Simulation summary

Ga₃BP₄ [P4̄m2, #115], (001) plane strained biaxially by +2.25%, remaining dimensions unchanged; OFR2; calculated band gap 0.85 eV
SiGe3S6Se2 [P1]; DSH; calculated band gap 3.66 eV
Sb₆O₈S [R3̄, #148]; DD-r²SCANH; calculated band gap 3.03 eV
Rh₂MgCaN₂ [P4/mmm, #123]; HSE12s; calculated band gap 0.00 eV
AgPt₂B [R3m, #160]; hybrid DFT (HSE06); calculated band gap 0.00 eV
ZrNbRe2 [P4/mmm]; HSEsol; calculated band gap 0.00 eV
GaAl₃SiO₈ [Cm, #8]; DFT (r2SCAN); calculated band gap 4.92 eV
Cd₃BeTeSe₃ [R3m, #160]; BEEF-vdW; calculated band gap 0.92 eV